- YOs2Ge2 (space group I4/mmm): MACE-MPA-0 (machine-learned potential) bulk modulus 149 GPa
- Ta2MoFe (space group Fm-3m): GGA-PBEsol N(E) within ~0.2 eV of E_F 0.511 states/eV per atom, mean carrier speed at the Fermi energy 2.940 10⁵ m/s, modulus of rigidity (Hill average) 112.4 GPa, Hill Young's modulus E_H 293.1 GPa, C11 458.3 GPa, C12 144.3 GPa
- Cu2 Pt1 Sc1 (space group P4/mmm): r2SCAN meta-GGA C13 119.0 GPa, C33 173.6 GPa, C44 40.17 GPa, ν_VRH 0.377, longitudinal sound velocity v_l (polycrystalline) 4.370 km/s, S-wave velocity of the polycrystalline material 1.943 km/s
- Li3NpS4 (space group Fmmm): GGA-PBEsol length of lattice vector a 7.412 Å, unit-cell parameter b 10.23 Å, unit-cell edge length c 15.06 Å, density 4.491 g/cm3, mean nearest-neighbour distance 2.538 Å
- IrCoPbO6 (space group P-31m): GGA-PBEsol total magnetic moment per atom 0.09 μ_B/atom
- Br6 Cs2 Ta1 (space group Fm3̄m): WC volume per atom 32.9 Å^3/atom
- Al2 Ir1 Sr2 (space group C2/m): r2SCAN meta-GGA volume per atom 26.6 Å^3/atom
- Mg1 Pb3 Se4 (space group I4/mmm): GGA-PBEsol formation energy -0.67 eV atom⁻¹
- Mo2 S3 Te5 Ti2 (space group P3m1): DFT-LDA (remark: doubtful: it includes the strain energy of another functional's geometry) formation energy -0.67 eV atom⁻¹
- Br2 H4 Pb3 (space group P3̄m1): vdW-DF-cx directionally averaged hole effective mass (harmonic mean) 0.566 mₑ
- Au1 Ni1 Sn1 (space group P6̄2m): MACE-MPA-0 (machine-learned potential) bulk modulus 110 GPa
- Al3 In1 N3 Sb1 (space group Cm): r2SCAN meta-GGA volume per atom 16.2 Å^3/atom
- Ag2CuAl4 (space group R3m): EAM (force field) (remark: doubtful: it relaxed to a cell whose proportions differ from the given one's by over 8%) volume per atom 16.1 Å^3/atom
- Al5 Pd1 Y1 (space group P4/mmm), +1% uniaxial deformation along [100]: HISS+SOC volume per atom 18.2 Å^3/atom
- Br5 Cl1 Ga2 (space group Pm): rev-vdW-DF2 volume per atom 32.5 Å^3/atom
- Ag4 Ca2 In3 Mg1 (space group P4̄m2): HSE06 hybrid DFT frequency of the lowest Γ-point optical mode (negative values denote imaginary frequencies) 40.04 cm⁻¹